DFT results

When Pd2BaSi2 (I4/mmm, No. 139) is calculated with r2SCAN, the magnetization M is 0.00 μB per atom. When Cu2PtSi3 (P63/mmc, No. 194) is calculated with r2SCAN, the magnetization M is 0.00 μB per atom. When beta-HfB2O5 is calculated with HSE06, the magnetization M is 0.00 μB per atom. We ran rev-vdW-DF2 on InScSe3 (Cmc21, No. 36) and found that its magnetization M is 0.00 μB per atom. We ran r2SCAN on Ni2BaAsP (I4mm, No. 107) and found that its magnetization M is 0.00 μB per atom. When PtBa (Fm-3m, No. 225) is calculated with r2SCAN, the magnetization M is 0.00 μB per atom. We ran r2SCAN on CaLaScHfO6 (Pc) and found that its magnetization M is 0.00 μB per atom. We ran r2SCAN on Re2MgN4 (Cmc21, No. 36) and found that its magnetization M is 0.00 μB per atom. When Bi2Te3-type In2Te3 (R-3m, No. 166) is calculated with r2SCAN+rVV10, the magnetization M is 0.00 μB per atom. When TiHf2Lu3C4 (P-3m1, No. 164) is calculated with r2SCAN (remark: the magnetic order is undecided), the magnetization M is 0.03 μB per atom. When Y3Ge5 (Fdd2) is calculated with r2SCAN, the magnetization M is 0.00 μB per atom. When Cu2La2O5 (Cmcm, No. 63) is calculated with r2SCAN+U+rVV10, the magnetization M is 0.00 μB per atom. When HfSn2O6 (P42/mnm) is calculated with r2SCAN, the magnetization M is 0.00 μB per atom. When FeCr12Si26 (I4/m, No. 87) is calculated with r2SCAN (remark: the magnetic order is undecided), the magnetization M is 0.04 μB per atom. We ran r2SCAN on full-Heusler AlMnNi2 and found that its magnetization M is 1.20 μB per atom. When Re3CO (P-3m1, No. 164) is calculated with r2SCAN, the magnetization M is 0.00 μB per atom. When ordered Mg0.25Zn0.75Se (P-43m, No. 215) is calculated with r2SCAN, the magnetization M is 0.00 μB per atom. When Ta6Ca2C7 (P-3m1, No. 164) is calculated with r2SCAN, the magnetization M is 0.00 μB per atom. We ran HSE06 on In15Y15SrSiO48 (P1, No. 1) and found that its magnetization M is 0.00 μB per atom. We ran r2SCAN on Zn2PtTi5 (P-4m2, No. 115) (remark: the magnetic order is undecided) and found that its magnetization M is 0.00 μB per atom. We ran PBEsol on Pd8ZrSc8Ba2Sb9S2 (I-4m2, No. 119) and found that its magnetization M is 0.00 μB per atom. We ran r2SCANh on Ti15AuO32 (P-1, No. 2) (remark: the magnetic order is undecided) and found that its magnetization M is 0.02 μB per atom. When FeNi2B (Pnma) is calculated with r2SCAN, the magnetization M is 0.82 μB per atom. When InCo2Sc (Pmma, No. 51) is calculated with r2SCAN (remark: the magnetic order is undecided), the magnetization M is 0.00 μB per atom.